Simulation summary

initially bare monoclinic HfO2(-111), after replacing 6.9 O per nm² by 2 Br each, removal of one surface atom as HfBr4(g), 1.31 nm² cell / r2SCAN+rVV10 (remark: not checked against measurements; a rebuilt layer, which a real surface needn't reach; an upper bound) / removal energy (at the easiest site found, with any ligands taken from the surface): 0.60 eV
initially bare Si(100), with buckled dimers (p(2×2)), after adsorbing 3.4 I per nm², removal of one surface atom as SiI2(g), 1.18 nm² cell / r2SCAN+rVV10 (remark: not checked against measurements; an upper bound) / removal energy (at the easiest site found, with any ligands taken from the surface): 5.77 eV
bare TiO₂-terminated tetragonal SrTiO₃(001) after adsorption of 7.4 HCl per nm², removal of one surface atom as SrCl2(g), 1.21 nm² cell / RPBE//r2SCAN+rVV10 (remark: not checked against measurements; a rebuilt layer, which a real surface needn't reach; an upper bound) / removal energy (at the easiest site found, with any ligands taken from the surface): 1.99 eV
4H-SiC(0001̄)–H (one H per topmost C) after I substitution at 6.1 sites per nm², removal of one surface atom as SiI4(g), 0.98 nm² cell / RPBE//r2SCAN+rVV10 (remark: not checked against measurements; an upper bound; on the hexagonally stacked one of this polytype's two terraces) / removal energy (at the easiest site found, with any ligands taken from the surface): 0.95 eV